Crystal; Case; Theory; Remark; Energy barrier for collective wall migration by one step (O remains in its cation tetrahedron) [mJ/m²]
180° domain wall of (010) orientation in HfO2 in its polar orthorhombic Pca2_1 structure; -3% a-axis and 0% b-axis strain transverse to the polar axis, tetragonal pattern maintained, polar layers in registry; LDA on r2SCAN+rVV10 geometries; "not checked against measurements; may be far too low, as this method favours a form midway through the step"; 69.1